Formula; Method; Activation barrier from the adsorbed reactant [eV]; Energy of the transition state relative to the gas-phase reactant [eV]
dissociation of adsorbed NHNH into 2 adsorbed NH on Ru(10-11); RPBE//rev-vdW-DF2; 0.61; -1.78